gas-phase protolysis Ir(MeCp)(cod) + N2H4 → Ir(NH2NH)(cod) + MeCpH, MeCpH: 1-methylcyclopentadiene, cod: 1,5-cyclooctadiene by ωB97M-V//ωB97X-D3(BJ) => quantum tunnelling correction factor at 100 °C from the Eckart model for the highest transition state 1, quantum tunnelling correction factor at 200 °C from the Eckart model for the highest transition state 1, quantum tunnelling correction factor at 300 °C from the Eckart model for the highest transition state 1, quantum tunnelling correction factor at 400 °C from the Eckart model for the highest transition state 1
MoO2Cl2(g) + CH3C(O)OH(g) → MoO2(CH3C(O)O)Cl(g) + HCl(g) by ωB97M-V//ωB97X-D3(BJ) => quantum tunnelling correction factor at 100 °C from the Eckart model for the highest transition state 1, quantum tunnelling correction factor at 200 °C from the Eckart model for the highest transition state 1, quantum tunnelling correction factor at 300 °C from the Eckart model for the highest transition state 1, quantum tunnelling correction factor at 400 °C from the Eckart model for the highest transition state 1
gas-phase protolysis Ti(N(CH3)2)2Cl2 + CH3OH → Ti(N(CH3)2)2(CH3O)Cl + HCl by ωB97M-V//ωB97X-D3(BJ) => quantum tunnelling correction factor at 100 °C from the Eckart model for the highest transition state 1.2, quantum tunnelling correction factor at 200 °C from the Eckart model for the highest transition state 1.1, quantum tunnelling correction factor at 300 °C from the Eckart model for the highest transition state 1.1, quantum tunnelling correction factor at 400 °C from the Eckart model for the highest transition state 1.1
the gas-phase ligand exchange HfH(CH3O)3 + AlH3 → HfH2(CH3O)2 + AlH2(CH3O) by ωB97M-V//ωB97X-D3(BJ) => quantum tunnelling correction factor at 100 °C from the Eckart model for the highest transition state 1, quantum tunnelling correction factor at 200 °C from the Eckart model for the highest transition state 1, quantum tunnelling correction factor at 300 °C from the Eckart model for the highest transition state 1, quantum tunnelling correction factor at 400 °C from the Eckart model for the highest transition state 1
the gas-phase protolysis Rh(CH3O)2Cl + CH3OH → Rh(CH3O)3 + HCl by ωB97M-V//ωB97X-D3(BJ) => quantum tunnelling correction factor at 100 °C from the Eckart model for the highest transition state 1, quantum tunnelling correction factor at 200 °C from the Eckart model for the highest transition state 1, quantum tunnelling correction factor at 300 °C from the Eckart model for the highest transition state 1, quantum tunnelling correction factor at 400 °C from the Eckart model for the highest transition state 1
gas-phase insertion reaction of GeH2 with RhCl3 giving Rh(GeH2Cl)Cl2 by ωB97M-V//ωB97X-D3(BJ) => κ_Eckart (singlet path, highest TS, 100 °C) 1, κ_Eckart (singlet path, highest TS, 200 °C) 1, κ_Eckart (singlet path, highest TS, 300 °C) 1, κ_Eckart (singlet path, highest TS, 400 °C) 1
the gas-phase oxidative addition Ru(CH2CHCH2)2 + H2O → RuH(CH2CHCH2)2(OH) by ωB97M-V//ωB97X-D3(BJ) => quantum tunnelling correction factor at 100 °C from the Eckart model for the highest transition state 1.9, quantum tunnelling correction factor at 200 °C from the Eckart model for the highest transition state 1.5, quantum tunnelling correction factor at 300 °C from the Eckart model for the highest transition state 1.3, quantum tunnelling correction factor at 400 °C from the Eckart model for the highest transition state 1.2
protolytic elimination of HCl from BCl(OCH3)2 + CH3OH to form B(OCH3)3 in the gas phase by ωB97M-V//ωB97X-D3(BJ) => quantum tunnelling correction factor at 100 °C from the Eckart model for the highest transition state 1.1, quantum tunnelling correction factor at 200 °C from the Eckart model for the highest transition state 1, quantum tunnelling correction factor at 300 °C from the Eckart model for the highest transition state 1, quantum tunnelling correction factor at 400 °C from the Eckart model for the highest transition state 1
gas-phase abstraction Mo((CH3)3CN)2(N(CH3)2)2 + CH3 → Mo((CH3)3CN)2(CH3NCH2)(N(CH3)2) + CH4 by ωB97M-V//ωB97X-D3(BJ) => quantum tunnelling correction factor at 100 °C from the Eckart model for the highest transition state 4.2, quantum tunnelling correction factor at 200 °C from the Eckart model for the highest transition state 2.4, quantum tunnelling correction factor at 300 °C from the Eckart model for the highest transition state 1.8, quantum tunnelling correction factor at 400 °C from the Eckart model for the highest transition state 1.5
gas-phase ligand-exchange reaction RuH(O)F3 + SiH4 → RuH2(O)F2 + SiH3F by ωB97M-V//ωB97X-D3(BJ) => quantum tunnelling correction factor at 100 °C from the Eckart model for the highest transition state 1, quantum tunnelling correction factor at 200 °C from the Eckart model for the highest transition state 1, quantum tunnelling correction factor at 300 °C from the Eckart model for the highest transition state 1, quantum tunnelling correction factor at 400 °C from the Eckart model for the highest transition state 1
gas-phase protolysis Rh(EtCp)(cod) + HCOOH → Rh(HCOO)(cod) + EtCpH, EtCpH: 1-ethylcyclopentadiene, cod: 1,5-cyclooctadiene by ωB97M-V//ωB97X-D3(BJ) => quantum tunnelling correction factor at 100 °C from the Eckart model for the highest transition state 4.5, quantum tunnelling correction factor at 200 °C from the Eckart model for the highest transition state 2.5, quantum tunnelling correction factor at 300 °C from the Eckart model for the highest transition state 1.8, quantum tunnelling correction factor at 400 °C from the Eckart model for the highest transition state 1.6
the gas-phase insertion Ti(N(CH3)2)2Cl2 + SiCl2 → Ti(N(CH3)2)2(SiCl3)Cl by ωB97M-V//ωB97X-D3(BJ) => quantum tunnelling correction factor at 100 °C from the Eckart model for the highest transition state 1, quantum tunnelling correction factor at 200 °C from the Eckart model for the highest transition state 1, quantum tunnelling correction factor at 300 °C from the Eckart model for the highest transition state 1, quantum tunnelling correction factor at 400 °C from the Eckart model for the highest transition state 1
gas-phase ligand-exchange reaction SiHF3 + AlH3 → SiH2F2 + AlH2F by ωB97M-V//ωB97X-D3(BJ) => quantum tunnelling correction factor at 100 °C from the Eckart model for the highest transition state 1, quantum tunnelling correction factor at 200 °C from the Eckart model for the highest transition state 1, quantum tunnelling correction factor at 300 °C from the Eckart model for the highest transition state 1, quantum tunnelling correction factor at 400 °C from the Eckart model for the highest transition state 1
the gas-phase ligand exchange Ni(EtCp)2 + Al(CH3)3 → Ni(EtCp)(CH3) + Al(EtCp)(CH3)2 by ωB97M-V//ωB97X-D3(BJ) => quantum tunnelling correction factor at 100 °C from the Eckart model for the highest transition state 1, quantum tunnelling correction factor at 200 °C from the Eckart model for the highest transition state 1, quantum tunnelling correction factor at 300 °C from the Eckart model for the highest transition state 1, quantum tunnelling correction factor at 400 °C from the Eckart model for the highest transition state 1
gas-phase ligand-exchange reaction MoH(O)2I + SiH4 → MoH2(O)2 + SiH3I by ωB97M-V//ωB97X-D3(BJ) => quantum tunnelling correction factor at 100 °C from the Eckart model for the highest transition state 1, quantum tunnelling correction factor at 200 °C from the Eckart model for the highest transition state 1, quantum tunnelling correction factor at 300 °C from the Eckart model for the highest transition state 1, quantum tunnelling correction factor at 400 °C from the Eckart model for the highest transition state 1
the gas-phase protolysis MoHCp2F + HF → MoCp2F2 + H2 by ωB97M-V//ωB97X-D3(BJ) => quantum tunnelling correction factor at 100 °C from the Eckart model for the highest transition state 1.3, quantum tunnelling correction factor at 200 °C from the Eckart model for the highest transition state 1.2, quantum tunnelling correction factor at 300 °C from the Eckart model for the highest transition state 1.1, quantum tunnelling correction factor at 400 °C from the Eckart model for the highest transition state 1.1